DFT results

## Sc2S [P63mc], neutral N interstitial, 24-atom cell, Sc-rich
rev-vdW-DF2 results
remark: doubtful: it includes the strain energy of another functional's geometry
defect formation enthalpy ΔHf: -4.05 eV

## cubic YCu6O8Cl [No. 225], Zn on the Cu site, 1 in every 12 substituted
LDA results
electronic density of states near the Fermi level (within about 0.4 eV): 0.416 states/eV per atom

## monoclinic TiMo8(010) [No. 12], film thickness 8.8 Å
r²SCAN+SOC results
workfunction: 4.53 eV

## IrIn3 [Pnma], (100) surface, 3.7 Å film
HSEsol results
workfunction: 3.65 eV

## tetragonal HfZrCN(100) [No. 119], film thickness 9.2 Å
HSE06 results
computed E_gap: 0.00 eV

## tetragonal ScAg8(110) [No. 139], film thickness 12.2 Å
r²SCAN+SOC results
electronic density of states near the Fermi level (within about 0.2 eV): 0.452 states/eV per atom

## tetragonal Nb3Si2 [No. 127], Fe on the Nb site (4-fold site), 16.7% Fe doping
r²SCAN+rVV10 results
electronic density of states near the Fermi level (within about 0.4 eV): 0.516 states/eV per atom
spin polarization ratio near the Fermi energy: -6.17 %
net magnetic moment of the simulation cell (spin only): 3.334 μ_B
largest local magnetic moment (spin contribution): 2.904 μ_B

## YPt2Pd3 [R-3m]
r2SCAN results
formation energy from the elements: -0.63 eV per atom